Relaxed structures from a DFT study of the reaction Ni(dmap)2* → Ni(dmap)* + dmap* on Al/Ni-terminated NiAl(110) precovered with 1.8 dmap per nm²

They can include metastable forms and reference structures, such as a clean host or a free molecule. Learned potentials proposed many of the starting structures, and made any amorphous part.

A slab (Al56C15H36N3Ni56O3), relaxed in rev-vdW-DF2 with the first 56 atoms held:
169
Lattice="14.112 0 0 -4.704 11.6418 0 0 0 27.5" pbc="T T F"
Ni 0 0 6
Ni 7.056 0 6
Al 4.704 0.832 6
Al 11.76 0.832 6
Ni 2.352 1.663 6
Ni 9.408 1.663 6
Al 0 2.495 6
Al 7.056 2.495 6
Ni 4.704 3.326 6
Ni 11.76 3.326 6
Al 2.352 4.158 6
Al 9.408 4.158 6
Ni 0 4.989 6
Ni 7.056 4.989 6
Al -2.352 5.821 6
Al 4.704 5.821 6
Ni 2.352 6.652 6
Ni 9.408 6.652 6
Al 0 7.484 6
Al 7.056 7.484 6
Ni -2.352 8.316 6
Ni 4.704 8.316 6
Al 2.352 9.147 6
Al 9.408 9.147 6
Ni 0 9.979 6
Ni 7.056 9.979 6
Al -2.352 10.81 6
Al 4.704 10.81 6
Ni 3.528 0 8.037
Ni 10.584 0 8.037
Al 1.176 0.832 8.037
Al 8.232 0.832 8.037
Ni 5.88 1.663 8.037
Ni 12.936 1.663 8.037
Al 3.528 2.495 8.037
Al 10.584 2.495 8.037
Ni 1.176 3.326 8.037
Ni 8.232 3.326 8.037
Al -1.176 4.158 8.037
Al 5.88 4.158 8.037
Ni 3.528 4.989 8.037
Ni 10.584 4.989 8.037
Al 1.176 5.821 8.037
Al 8.232 5.821 8.037
Ni -1.176 6.652 8.037
Ni 5.88 6.652 8.037
Al 3.528 7.484 8.037
Al 10.584 7.484 8.037
Ni 1.176 8.316 8.037
Ni 8.232 8.316 8.037
Al -1.176 9.147 8.037
Al 5.88 9.147 8.037
Ni -3.528 9.979 8.037
Ni 3.528 9.979 8.037
Al 1.176 10.81 8.037
Al 8.232 10.81 8.037
Ni 9.425 1.67 10.031
Al -0.008 2.478 10.049
Ni 11.753 3.301 10.029
Ni 7.07 5.003 10.023
Al 11.733 5.787 10.03
Al 7.067 7.486 10.05
Ni 7.059 9.978 10.025
Al -2.361 10.793 10.042
Al 4.723 10.821 10.043
Ni 9.394 11.631 10.02
Ni 7.058 0.011 10.076
Al 4.713 0.829 10.089
Al 11.762 0.823 10.065
Ni 2.373 1.659 10.094
Al 7.074 2.513 10.059
Ni 4.7 3.305 10.083
Al 2.363 4.142 10.06
Al 9.406 4.158 10.058
Ni 0.001 4.99 10.069
Al 4.717 5.824 10.051
Ni 2.363 6.657 10.144
Ni 9.422 6.66 10.076
Al 0.006 7.474 10.072
Ni -2.382 8.276 10.059
Ni 4.711 8.316 10.063
Al 2.374 9.13 10.076
Al 9.405 9.137 10.059
Ni 0.021 9.986 10.089
Ni -1.316 6.591 11.904
Ni 12.926 1.635 11.993
Ni 5.954 1.779 11.99
Ni 1.15 3.276 11.964
Ni 8.275 3.333 12.002
Ni 3.571 5.001 11.961
Ni 10.571 4.974 11.978
Ni 5.91 6.659 11.971
Ni 8.254 8.291 11.974
Ni 1.184 8.354 12.009
Ni -3.559 9.939 11.964
Ni 3.612 9.997 11.967
Ni -1.289 11.627 11.97
Ni 5.912 11.633 11.994
Al 1.131 0.784 12.141
Al 8.303 0.847 12.143
Al 5.915 4.194 12.149
Al -1.229 9.13 12.089
Al 1.281 10.72 12.142
Al 10.598 2.491 12.205
Al -1.204 4.113 12.166
Al 1.222 5.683 12.182
Al 8.237 5.806 12.191
Al 5.931 9.148 12.158
Al 8.24 10.784 12.201
Al 3.495 2.538 12.384
Al 3.596 7.5 12.407
Al 10.569 7.45 12.653
O 5.165 0.204 13.331
O 0.848 6.886 13.487
O 10.706 7.501 14.412
N 3.534 2.262 14.673
H 1.916 3.622 14.726
N 3.458 7.592 14.726
C 5.043 0.158 14.759
H 2.922 0.266 14.782
H 1.441 1.918 14.844
H 5.505 3.048 14.824
H 5.057 6.202 14.843
H 2.236 9.316 14.761
H -3.705 9.53 14.752
H 3.978 9.633 14.812
H 2.705 5.651 14.919
C 0.997 6.943 14.9
H 5.548 7.902 14.899
H 8.235 8.365 14.942
H 6.71 1.551 15.034
H 4.199 4.23 14.979
H 0.141 10.743 15.042
C 3.759 0.874 15.162
C 2.191 2.654 15.164
C 4.508 3.213 15.247
H -0.984 6.152 15.233
C 4.787 7.188 15.241
H 0.713 7.966 15.212
C 3.186 8.967 15.183
H 2.426 11.497 15.24
H 0.297 4.92 15.304
C 2.447 6.658 15.285
C 10.359 8.555 15.291
C 6.342 0.596 15.429
C 0.045 5.958 15.57
C 8.933 8.332 15.794
H -1.812 8.076 16.044
H 3.689 0.876 16.268
H 2.196 2.718 16.269
H 4.543 3.113 16.348
H 4.776 7.167 16.348
H 8.862 7.336 16.26
H 3.15 9.007 16.29
H 2.536 6.66 16.392
C -2.7 8.603 16.419
H 6.205 0.685 16.519
H 8.625 9.09 16.532
H -4.122 10.92 16.578
H 0.084 6.06 16.667
N -2.267 9.947 16.81
H -3.07 8.033 17.307
H -0.338 9.294 17.318
C -3.35 10.76 17.343
H 1.746 0.103 17.642
C -1.173 9.858 17.762
H -0.813 10.866 18.023
H -3.831 10.299 18.237
H -1.465 9.345 18.709
